Computed values

According to r²SCAN+rVV10 shifted to the HSE06 gap, Cl8Na2SrTh (P2/m) has a refractive index n (λ → ∞) of 1.66, an ε_inf of 2.76, an index of refraction n for 589 nm light of 1.68, a long-wavelength refractive-index anisotropy of 0.032, a Δn at 589 nm of 0.035 and an Abbe's number of 42.
At the r²SCAN level, AlGaZn (I4mm) shows a bulk resistivity times mean free path along the axis where the product is largest of 6.37 ×10⁻¹⁶ Ω m².
According to r²SCAN+U shifted to the HSE06 gap, Fe2B2O5 (P-1) has a direct optical absorption onset E_onset at 1 μm⁻¹ of 4.00 eV, a theoretical energy difference ΔE (absorption onset minus band gap) of 0.50 eV, a direct optical absorption onset E_onset at 10 μm⁻¹ of 6.12 eV, a coefficient of direct absorption for 589 nm light of 0.00 per μm and a theoretical maximum power conversion efficiency of a 0.5 μm thick solar cell from direct absorption of 0.2 %.
According to r²SCAN, BaIrMg (P4/nmm) has an electric field gradient V_zz at Ba of -2.37 ×10²¹ V/m², an EFG asymmetry parameter η at the Ba site of 0.00, a modulus of the barium nuclear quadrupole coupling e²Qq/h of 13.5 MHz, a highest pure quadrupole resonance frequency of barium of 6.77 MHz and an electric field gradient V_zz at Mg of -0.03 ×10²¹ V/m².